Formula	Case	Method	Remark	Result
a-HfO2 with an OH site density of 6.7 sites/nm²	reaction O-[C6H15Si]* + Hf(NMe2)4 → O-Hf(NMe2)3* + [C6H15Si]NMe2 (Hf(NMe2)4 = tetrakis(dimethylamido)hafnium) at a full inhibitor layer of butyl(dimethylamino)dimethylsilane (bound by SiMe2(nBu)(NMe2) + H* → SiC6H15* + C2H7N; 2.5 per nm²), less one molecule per cell,, 1.19 nm² periodic slab, gas held at 10 Pa	transition-state theory on rev-vdW-DF2//r2SCAN+rVV10	not checked against measurements; from a constrained structure, not a true saddle; one patch of a glass that a learned potential made; other bonds change too; with estimated vibrations	log10(r_net / s⁻¹) per site at 150 °C, competing reactions neglected -24.6; log10(r_net / s⁻¹) per site at 250 °C, competing reactions neglected -21.2; log10(r_net / s⁻¹) per site at 350 °C, competing reactions neglected -18.9
amorphous Si3N4 with 4.3 NH2 and 4.3 NH per nm²	reaction N-[C6H12BO2]* + Hf(NMe2)4 → N-Hf(NMe2)3* + [C6H12BO2]NMe2 (Hf(NMe2)4 = tetrakis(dimethylamido)hafnium) at a full inhibitor layer of pinacolborane (bound by HBpin + H* → BC6H12O2* + H2; 1.7 per nm²), 1.16 nm² cell, gas at 10 Pa	transition-state theory on HSE06-D3(BJ)//r2SCAN+rVV10	not checked against measurements; its edge-sharing tetrahedra may be unusually reactive; one patch of a glass that a learned potential made; the slab has a lower form; with estimated vibrations	log10(r_net / s⁻¹) per site at 150 °C, competing reactions neglected -26.2; log10(r_net / s⁻¹) per site at 250 °C, competing reactions neglected -22.8; log10(r_net / s⁻¹) per site at 350 °C, competing reactions neglected -20.5
a-SiO2 at 4.1 OH nm⁻² with surface-bound O-MoH(C5H5)2* from the Cp2MoH2 + O-H* step with H2 elimination	reaction MoH(C5H5)2* + H2 → MoH2(C5H5)2* + H* (with that H on an atom that held the fragment, and then MoC10H12 leaves to the gas), 1.45 nm² periodic slab, gas held at 10 Pa	transition-state theory on rev-vdW-DF2//r2SCAN+rVV10	not checked against measurements; an approximate top, which may be no true saddle; an upper limit; one patch of a glass that a learned potential made; the precursor's own reaction is doubtful; the slab has a lower form	log10(r_net / s⁻¹) per site at 150 °C, competing reactions neglected -10.0; log10(r_net / s⁻¹) per site at 250 °C, competing reactions neglected -7.5; log10(r_net / s⁻¹) per site at 350 °C, competing reactions neglected -5.7; log10(r_net / s⁻¹) per site at 450 °C, competing reactions neglected -4.4
amorphous Al2O3 with 7.2 OH per nm²	reaction O-[C6H12BO2]* + MoO2Cl2 → O-MoOCl2(O[C6H12BO2])* at a full inhibitor layer of pinacolborane (bound by HBpin + H* → BC6H12O2* + H2; 2.7 per nm²), less one molecule per cell,, 1.11 nm² cell, gas at 10 Pa	transition-state theory on ωB97M-V//r2SCAN+rVV10	not checked against measurements; one patch of a glass that a learned potential made; the product can fall back, so it assumes a further step that takes 1 s; the slab has a lower form; with estimated vibrations	log10(r_net / s⁻¹) per site at 250 °C, competing reactions neglected -12.4; log10(r_net / s⁻¹) per site at 400 °C, competing reactions neglected -12.1; log10(r_net / s⁻¹) per site at 550 °C, competing reactions neglected -12.5